* GeBi2Te4 [No. 166]: optB88-vdW theoretical max. energy gap near EF 0.687 eV, theoretical HOMO-LUMO energy gap ΔEHL 0.687 eV; vs measured: optical gap 0.23 eV (298 K)
* La4Sn2O [No. 139]: PBEsol mean atomic volume 28.6 Å3/atom
* Ba2ZnO2Cl2 [No. 12]: GW (G0W0@r2SCAN) theoretical max. energy gap near EF 5.881 eV, theoretical HOMO-LUMO energy gap ΔEHL 5.881 eV
* ordered Ga0.5Al0.5As [No. 1], As-site Te (site 1 of 6), sublattice concentration 1/12: r2SCAN (remark: doubtful: it includes the strain energy of another functional's geometry) substitution energy E_sub 1.28 eV
* K2NaNbO4(100) [No. 82], 14.3 Å thick film: vdW-DF2 IP 5.51 eV
* CaY2GaO [No. 123]: SevenNet-0 (machine-learned potential) mean atomic volume 20.8 Å3/atom
* Pb6Se5Te [No. 164]: PBEsol wavenumber of the lowest-lying optical phonon at the Brillouin zone centre (negative if imaginary) 27.33 cm⁻¹
* EuCl2 [Pnma], neutral Cl vacancy (12-fold site), 24-atom cell, Eu-rich: PBEsol E_form 0.39 eV
* InGaNAs(010) [No. 8], 5.5 Å thick film: PBEsol specific surface energy 0.49 J/m²
* SrPd2P4(100) [No. 139], 13.8 Å thick film: mBEEF (remark: doubtful: it includes the strain energy of another functional's geometry) specific surface energy 0.41 J/m²
* Sr4SnP [No. 123], neutral Sn-on-P antisite, 24-atom host supercell, chemical potentials taken from the elemental phases: HSE06 (remark: doubtful: it includes the strain energy of another functional's geometry) E_form 1.01 eV
* HfPt4S2Se8 [No. 164]: rVV10 electronic DOS in a window of about ±0.4 eV centered on the Fermi energy 0.227 states/eV per atom
* Sr2MgBi2(100) [No. 36], 9.7 Å thick film: r2SCAN IP 3.76 eV
* HfTaSSe3 [No. 156], neutral native Ta interstitial, 24-atom host supercell, chemical potentials taken from the elemental phases: MS0 (remark: doubtful: it includes the strain energy of another functional's geometry) E_form 0.39 eV
* Ta4Cr3C7 [No. 146]: HSE06 electronic DOS in a window of about ±0.4 eV centered on the Fermi energy 0.114 states/eV per atom, spin polarization near EF -52.97 %, highest spin moment of any atom 2.562 Bohr magnetons
* TlCuSe [No. 129], 2D form, 1-layer-thick film: MS0 IP 3.19 eV